## wurtzite gallium nitride in P6₃mc, Ca_Ga–Mg_Ga center, charge -1, spin 1/2, about Cs symmetry, nucleus: Ga with 4 N at 1.93 to 1.95 Å, 4.65 Å from the atom with the most spin, mean of 2 alike
PBEsol on HSE06 geometries results
remark: the isotropic part lacks core polarization
⁶⁹Ga isotropic hyperfine coupling: -4.44 MHz
Ga-69 dipolar hyperfine constant A_dip (A∥ = A_iso + 2A_dip): 2.70 MHz